Computed values

Formula  System  Theory  Remark  Result
thermal ALD of NiSi2 on Si-terminated NiSi2(111) from Ni(EtCp)2, then SiCl4, then H2  doses: 10 Pa for 2 s then 100 Pa for 10 s then 100 Pa for 10 s, with 5 s purges  a mean-field microkinetic model on rev-vdW-DF2 (worse than guessing on published processes)  this model missed its lab check; growth from the precursor alone may be false; the model has no sink for the precursor's carbon, so any that stays limits growth; saturation is unsure, as dense layers rebuild the surface; unlimited, CVD-like growth from an endless supply of gas, off the film's composition  net growth per cycle (GPC) of Ni at 200 °C 2.0 atoms/nm²; net growth per cycle (GPC) of Si at 200 °C 0.00 atoms/nm²; net growth per cycle (GPC) of Ni at 400 °C 740 atoms/nm²; net growth per cycle (GPC) of Si at 400 °C 0.91 atoms/nm²
thermal (non-plasma) ALD of NiSi on Ni/Si-terminated NiSi(010), b < a < c, using Ni(Me-amd)2 and then SiH4  doses: 10 Pa for 2 s then 100 Pa for 10 s, with 5 s purges, Me-amd: N,N'-dimethylacetamidinate  a mean-field microkinetic model on RPBE//rev-vdW-DF2 (worse than guessing on published processes)  this model missed its lab check; may include a sideways shift of the top layer, which this method favours; growth from the precursor alone may be false; the precursor already loosens a ligand as it lands; the model has no sink for the precursor's carbon, so any that stays limits growth; saturation is unsure, as dense layers rebuild the surface; unlimited, CVD-like growth from an endless supply of gas, off the film's composition, with solid C favoured; not yet steady  net growth per cycle (GPC) of Ni at 200 °C 0.74 atoms/nm²; net growth per cycle (GPC) of Si at 200 °C 1.5 atoms/nm²
thermal ALD of nickel on Ni(111) from Ni(1-dimethylamino-2-propoxide)2 with H2O as co-reactant  doses: 10 Pa for 2 s then 100 Pa for 10 s, with 5 s purges, dmap: 1-dimethylamino-2-propoxide  a mean-field microkinetic model on optB88-vdW//rev-vdW-DF2 (worse than guessing on published processes)  this model missed its lab check; the model has no sink for the precursor's carbon, so any that stays limits growth; self-limited growth, with solid C favoured  net growth per cycle (GPC) of Ni at 200 °C 5.7 atoms/nm²
Ni2Si thermal ALD (Ni(CO)4 → Si2Cl6 → H2) on Ni-terminated delta-Ni2Si(100) (b < a < c)  doses: 10 Pa for 2 s then 100 Pa for 10 s then 100 Pa for 10 s, with 5 s purges  a mean-field microkinetic model on rev-vdW-DF2 (worse than guessing on published processes)  this model missed its lab check; growth from the precursor alone may be false; the model has no sink for the precursor's carbon, so any that stays limits growth; unlimited, CVD-like growth from an endless supply of gas, off the film's composition  net growth per cycle (GPC) of Ni at 100 °C 1600 atoms/nm²; net growth per cycle (GPC) of Si at 100 °C 0.040 atoms/nm²